With HSE06, we obtain for Nb$_{4}$Ag$_{3}$CuO$_{12}$ (space group P1) (remark: doubtful: it includes the strain energy of another functional's geometry) an energy of mixing from CuNbO3 and AgNbO3 in the P21/c structure of 16.16 meV/atom.

With SG4, we obtain for Nb$_{2}$AgCuO$_{6}$ (space group P2$_{1}$) (remark: doubtful: it includes the strain energy of another functional's geometry) an energy of mixing from CuNbO3 and AgNbO3 in the P21/c structure of 20.84 meV/atom.